We ran r2SCAN+rVV10 on a free-standing (10-10) film of 4 cation layers cut from hexagonal (P-3m1) La2O3 (indexed on a 3.9 × 3.9 × 6.1 Å cell, 2×1 cell, with 5 H2O taken up on each face per 48 Å² cell) (remark: not checked against measurements) and found that its effective coordination number in cation layer 1 from the surface, averaged over both faces is 7.2 and its effective coordination number in cation layer 2 from the surface, averaged over both faces is 6.1.

When H_i near the Al2SiO5/GaN(0001) interface (3.9 Å into the GaN from interface 1, the Ga face, (0001), of GaN against Al2SiO5, bonded to 1 N at charge +1, bonded to 3 Ga at charge -1) is calculated with HSE06 hybrid DFT (remark: one site in one model; its depth differs with its charge), the total spin moment in charge state -1 is 0.00 Bohr magnetons, the shortest bond distance from the H atom, to a neighbouring Ga, charge state -1 is 1.739 Å and the atomic charge of H in the intrinsic atomic orbital basis, charge state -1 is -0.24 e.

We ran RPBE on W_Si at the CoSi2(111) (Si-terminated)/TaN(0001) (WC-type, N-terminated) coincidence interface (one solute atom per 0.86 nm², matched at 7:12 surface cells, rotated by 10.9°, TaN strained by -2.2% and -2.2%) (remark: the same calculation in r2SCAN missed its lab check; an idealized interface, with no sites tried inside the TaN; a lower structure may exist; the clean interface may be only metastable; the conductor would break within itself first; the fracture surfaces are metastable) and found that its effect of solute on work of separation, per solute atom, Rice-Wang (positive = cohesion-enhancing, negative = embrittling), CoSi2-side fracture surface carrying the solute is 0.68 eV.

We ran r2SCAN meta-GGA on an O atom (neighbours Ga at 1.83 Å (which has 3 O), Zn at 1.90 Å (3 O), Zn at 1.92 Å (4 O); 2.26 Å from the defect) at an O vacancy holding one H (charge 0; as H on metal; the missing O was bonded to 2 Ga and 1 Zn; nearest metals Ga at 1.7 Å, Ga at 1.9 Å, Zn at 2.0 Å, Zn at 3.1 Å and Ga at 3.3 Å) in amorphous ternary oxide containing gallium and zinc in a mole ratio of 2 to 1 (remark: not checked against measurements; a learned potential made the glass; it may ionize in a larger cell; this form is never the stable one in HSE06) and found that its one-third of the trace of the ¹⁷O hyperfine tensor is -30.4 MHz, its smallest-magnitude principal value of the ¹⁷O hyperfine tensor is -21.5 MHz, its principal ¹⁷O HFCC (middle in magnitude) is -21.8 MHz and its largest-magnitude principal value of the ¹⁷O hyperfine tensor is -47.8 MHz.

When a surface Hf atom (bonded to 6 O, and to N of the adsorbate; 0.9 Å below the adsorbate-free surface's top heavy atom; one of 2 alike) beside intact adsorbed Sn(NMe2)4 on bare monoclinic HfO2(-111) (coverage 0.76 per nm²) is calculated with r2SCAN+rVV10, the minimum bond distance r_min(Hf–O) is 2.07 Å, the maximum Hf–O bond length is 2.34 Å and the Hf–N bond length to the adsorbate is 2.28 Å.

When CH3CH2I* on dmbd-precovered Ru(0001) (1.3 dmbd/nm²) (1.59 nm² cell, dmbd: 2,3-dimethylbutadiene) is calculated with rev-vdW-DF2 (remark: this method missed its lab check on clean surfaces), the surface binding energy of the adsorbate, Eb (negative if bound) is -1.28 eV.

When substitutional C on the Si site near the SiO2/4H-SiC(11-20) interface (2.1 Å into the amorphous SiO2 from interface 2, at a site bonded to 4 O) is calculated with HISS (remark: one site in one model; includes a wider rearrangement of the stack; its rebonding leaves an atom further out short of a bond; involves a charge that breaks a bond of the interface's own; not converged with the cell's size; its depth differs with its charge; the same calculation in HSE06 missed its lab check), the trap energy ET − EV for the -1/-2 transition, with EV of 4H-SiC is 2.73 eV.

We ran PBEsol with a finer k-mesh on r2SCAN+rVV10 geometries on tetragonal (P4mm) BaTiO3(001) sandwiched between short-circuited Pt(001) electrodes (17 cation planes thick, ending in TiO2, fcc Pt strained to fit the film, abrupt single-domain model, with Al in place of all the outermost cations at its top interface, polarized toward the top interface, reached by spontaneous reversal from the opposite polarity) (remark: the same calculation in HSE06 missed its lab check; carriers spilled into the film in r2SCAN+rVV10, so barriers and fields reflect a pinned band edge, not the interface) and found that its Schottky barrier for electrons ΦBn (P away from the contact) is 0.22 eV, its electron barrier Φe at the interface with positive bound polarization charge is -0.13 eV, its Φp (P pointing away from the interface) is 1.59 eV and its φBp at the interface where P points from the film into the electrode is 1.94 eV.

When the band of the bend of OH bonded to Sn (the lower in wavenumber of 2 such; 2 modes per cell) at the reacting site before the step Sn-O-H* + HfCl4 → Sn-O-HfCl3* + HCl (earlier: SnCl4 binds at O-H and loses Cl as HCl, then H2O replaces the grafted group's Cl with OH, releasing HCl (three times)) on OH-terminated α-cristobalite SiO2(101) with 4.9 single Si-OH groups per nm² (1.6 nm² cell) is calculated with DFT (PBEsol) (remark: such values missed their lab check in r2SCAN+rVV10), the ω_harm (intensity-weighted mean) is 868 cm⁻¹.

We ran HISS on Au on Ti's site in rutile TiO2 (space group P42/mnm) (net spin 1 μB at charge -2 and 0 μB at charge -3, in a metastable form at charge -2) (remark: depends on the cell's size; the host also self-traps holes; a lower state was found; such values missed their lab check) and found that its vertical emission energy for radiative hole capture at charge state -3 is 2.41 eV and its vertical excitation energy from the VBM to the defect level, initial charge state -2 is 4.07 eV.

When a Hf atom (bonded to 6 O at 2.07 to 2.37 Å; 2.5 Å from the defect's centre; 3.5 Å into the amorphous HfO2 from the interface) at an O vacancy (charge -2; spin moment 2 μB; 5.1 Å into the amorphous HfO2 from the interface) in a stack of a-HfO2/a-Al2O3 stack is calculated with PBEsol ΔSCF on HSE06 geometries (remark: atoms' shifts narrowly missed their lab check; one small model of the interface; includes a wider rearrangement of the stack; the frozen core made Hf's shifts 21% too large in test molecules), the initial-state Hf 4f binding energy shift relative to the same atom in the defect-free structure is -0.88 eV and the final-state component of the Hf 4f CLS vs. the same atom in the defect-free cell is -0.81 eV.

We ran ωB97M-V//r2SCAN+rVV10 on W(NtBu)2(NMe2)2 adsorbed on hydroxylated β-Ga2O3(010), with 5.8 terminal OH and 5.8 bridging OH per nm² (coverage 0.49 per nm², intact) (remark: not checked against measurements; at best metastable, as a reacted form is lower in r2SCAN+rVV10) and found that its adsorption energy, negative when adsorption is favourable is -1.59 eV.

We ran r2SCAN meta-GGA on a Zn-for-N substitution (Zn_N) in trigonal V2N (space group P-31m) (the lowest of the inequivalent sites) (remark: not checked against measurements) and found that its Zn impurity formation energy, referenced to bulk Zn and N2 is 7.07 eV.

We ran RPBE//r2SCAN+rVV10 on the reaction F* + SiMe3* → SiMe3F (ligand's removal by a reducing agent's fragment; following SiMe3F → SiMe3* + F*; the grafted Si is bonded to three W of the surface) on pristine W(110) surface (1.13 nm² cell) (remark: not checked against measurements; other bonds change too) and found that its E_rxn to fully separated products is -0.31 eV, its reaction energy ΔE before by-product desorption, products adsorbed is 0.11 eV and its desorption energy of the gaseous product is -0.41 eV.

We ran rev-vdW-DF2 on the band of the Si-H stretch of SiH bonded to three Si (one mode per cell) at the reacting site before the step Si-H* + B2H6 → Si-B2H5* + H2 on Si(100)-(2×1):H with one H bonded to each Si of every dimer (1.2 nm² cell) (remark: not checked against measurements) and found that its integrated IR absorption intensity per cell, polarised along the surface normal is 17 km/mol.

We ran LAK on r2SCAN geometries on an O atom (bonded to 2 In and 1 Ga; 3.34 Å from the defect) at interstitial H (charge -1; as H on metal; nearest metals Ga at 1.7 Å, In at 1.9 Å, Ga at 3.0 Å, Ga at 3.3 Å and In at 3.3 Å) in amorphous In-Ga oxide (In:Ga = 1:2) (remark: such values missed their lab check; a learned potential made the glass; usually not the lowest form at this charge) and found that its electric quadrupole coupling constant C_Q of the O-17 nucleus is 5.16 MHz.

When NO/MgO(100), clean surface (coverage 0.71 per nm², intact) is calculated with RPBE-D3//r2SCAN+rVV10 (remark: not checked against measurements), the adsorption energy, negative when adsorption is favourable is -0.30 eV.

We ran HSE06 hybrid DFT on interstitial Ta in alpha-Al2O3 (space group R-3c) (net spin 2 μB at charge +1 and 1 μB at charge 0) (remark: such values missed their lab check) and found that its photoluminescence linewidth at 0 K for recombination of a valence-band hole with the defect in charge state 0 is 0.61 eV.

When Sc- and Mo-codoped o-HfO2 (Pca2₁), Sc at 12.5% and Mo at 6.25% of the cation sublattice (stress-free, one quasi-random Hf26Sc4Mo2O64 cell) is calculated with r2SCAN+rVV10, the mean Born effective charge on Sc atoms is 4.06 e, the mean Born effective charge on Hf atoms is 5.25 e, the mean Born effective charge on Mo atoms is 6.21 e and the mean Born effective charge on O atoms is -2.58 e.

When interstitial Cu diffusion along the (11-22) twin boundary in WC-type TaN is calculated with r2SCAN meta-GGA (remark: not checked against measurements), the ΔEm ([1-100]) is 2.82 eV and the ΔEm ([11-2-3]) is 0.51 eV.

We ran HSE06-D3(BJ) on r2SCAN+rVV10 geometries on one Se atom on free-standing monolayer h-BN with a four-atom hole (one N and its three neighbours) (remark: r2SCAN+rVV10 missed the one such barrier measured; bonds of the sheet break open; the top is no saddle, but the path's highest minimum; partly strain, at r2SCAN+rVV10's lattice constant) and found that its transition-state energy ETS for penetration (isolated-atom reference) is -6.07 eV and its energy relative to an adatom on the pristine sheet, at the transition state for passing through is -5.59 eV.

We ran DFT-LDA on polar orthorhombic (Pca21) HfO2 with Ca on 6.25% of the cation sites and compensating vacancies on 3.12% of the O sites ((111) film at +2% biaxial strain, one quasi-random Hf30Ca2O62 cell, lowest unconstrained path found for polarization reversal in 32 formula units) (remark: not checked against measurements; the path passes a structure below both polar states) and found that its ferroelectric switching barrier is 24.4 meV per formula unit.

We ran harmonic transition-state theory on optB88-vdW//rev-vdW-DF2 on the reaction Si2Cl6* → 2 SiCl3* on Si-terminated CoSi2(111) precovered with 3.4 acac per nm² (1.49 nm² cell, acac: acetylacetonate) (remark: the same calculation in rev-vdW-DF2 missed its lab check on clean surfaces' barriers; the layer has a lower arrangement that the search missed; counts from the reactant's rearranged layer; the top may be too high, as its layer is in a higher form than the reactant's; the barrier may be too low, as DFT didn't follow the whole path; may be too fast, as any rise to the separated fragments isn't counted) and found that its log10 of the reactive sticking probability at 300 °C, assuming no blocking by the layer is -5.2.

We ran DFT (PBEsol) on adsorbed atomic F on the (110) surface of NiAl (space group Pm-3m) (unreconstructed, with the step along [1-11], on the vicinal (5 4 -1) surface with terraces 10.5 Å wide, one F per 9.9 Å of step, with F at the step, bonded to 1 Al of the step's edge) (remark: converged only to about 0.04 eV) and found that its change in work function (Φ − Φ_clean) is 0.24 eV.

We ran binary-encounter-Bethe (BEB) theory on G0W0 levels//ωB97X-D3(BJ) on gaseous InMe(NMe2)2 (name: bis(dimethylamido)(methyl)indium) (remark: this method missed its lab check) and found that its maximum total EI cross section is 25.7 Å².

When the recoil ejection of Cl from the surface of initially bare Ge(100), with buckled dimers (p(2×2)), then modified (added HCl: 6.3 per nm²) (kick along the outward normal to the Cl atom, which has 1 Cl-Ge bond to the surface and is outermost, 1.28 nm² cell at 0 K) is calculated with HSE06 on r2SCAN geometries (remark: the same calculation in r2SCAN missed its lab check on differences between elements' cohesive energies), the E_removal (neutral Cl to infinite separation, unrelaxed) is 3.78 eV.

When a free-standing (110) film of 6 cation layers cut from tetragonal (P42/nmc) Hf0.5Zr0.5O2 (indexed on a 3.6 × 3.6 × 5.2 Å cell, Hf and Zr in alternate planes, with 1 × (O replaced by 2 Cl) on each face per 26 Å² cell) is calculated with HSE06 on r2SCAN+rVV10 geometries (remark: not checked against measurements; the film left that phase as it relaxed, and what it became depends on the search), the area-normalized excess energy ΔE/2A (average of both faces, relative to the crystal and free HCl and H2O at 0 K) is 0.617 J m-2, the excess energy over the bulk monoclinic (P21/c) polymorph and free HCl and H2O molecules at 0 K is 293.1 meV per cation and the absolute vacuum-level difference between the two surfaces is 0.11 eV.

When an O atom (bonded to H and C, and to Cu of the surface; donating an H bond to O) of intact adsorbed acetylacetone (enol) on bare Cu(100) surface (coverage 0.99 per nm²) is calculated with RPBE ΔSCF on r2SCAN+rVV10 geometries (remark: its lab check passed, but had no case like this), the O 1s binding energy (referenced to the Fermi level, calibrated to one measured line) is 532.15 eV.

We ran r2SCAN meta-GGA on an In atom (bonded to 5 O; 2.83 Å from the defect) at interstitial H (charge -1; as a hydroxyl; nearest metals In at 2.6 Å, In at 2.6 Å, In at 2.8 Å, In at 2.9 Å and In at 3.3 Å) in amorphous In-Ga oxide (In:Ga = 2:1) (remark: not checked against measurements; a learned potential made the glass; metals trap two of the electrons, and in HSE06 such forms are almost never as stable as charge +1; without the cell's charged background, about 0.2 eV higher per unit of positive charge; with the core hole its sign may differ) and found that its initial-state contribution to the In 1s binding energy shift from the average over In atoms in the defect-free film is 0.23 eV and its initial-state ΔBE(In 1s) vs. the same atom without the defect is 0.40 eV.

When a P atom (bonded to 3 O and C) of intact adsorbed BuPO3H2 on hydroxylated monoclinic ZrO2(-111), with 4.5 bridging OH per nm² (coverage 0.75 per nm²) is calculated with r2SCAN ΔSCF on r2SCAN+rVV10 geometries (remark: not checked against measurements; at best metastable, as a reacted form is lower), the core-level P 2p3/2 binding-energy shift (relative to P bonded to 3 O and C in gaseous BuPO3H2) is -1.04 eV, the initial-state part of the P 2p3/2 shift (relative to P bonded to 3 O and C in gaseous BuPO3H2) is 0.25 eV and the final-state (screening) part of the P 2p3/2 shift (relative to P bonded to 3 O and C in gaseous BuPO3H2) is -1.29 eV.

When GaAlAs2 in the P-4m2 structure with 12.5% Be occupancy of the Al sublattice (1.4×10²¹ cm⁻³) (ordered alloy, periodic array of neutral dopants, at the undoped r2SCAN lattice, no spin-orbit coupling) is calculated with HSE06 on r2SCAN geometries (remark: not checked against measurements), the p/NA is 1 and the theoretical host bandgap before doping is 1.824 eV.

We ran DD-PBE0 on HSE06 geometries on the Be-Be pair (Be_Ga–Be_Ga) in GaN (charge -1, spin 1/2, about Cs symmetry, nucleus: Ga with 4 N at 1.95 Å, 5.13 Å from the atom with the most spin) and found that its e²qQ/h for ⁶⁹Ga is -4.05 MHz and its spin-up minus spin-down electron count in the atom's Voronoi cell is 0.002 electrons.